- MgHg7S2Te6 (Pm): hybrid DFT (HSE06) (remark: doubtful: it includes the strain energy of another functional's geometry) mixing energy relative to Mg₄STe₃ and Hg₄STe₃ in the R3m structure -21.52 meV/atom